First-principles data

compound, symmetry, system, theory, result
InAg₈Au₂, C2/m, "(0 0 1) slab, t_film = 12.5 Å", AM05, density of electronic states g(E) within roughly 0.2 eV on either side of the Fermi level 0.266 states/eV per atom
NbVAl6, P4/mmm, -, HSE06 hybrid DFT, density of electronic states g(E) within roughly 0.4 eV on either side of the Fermi level 0.136 states/eV per atom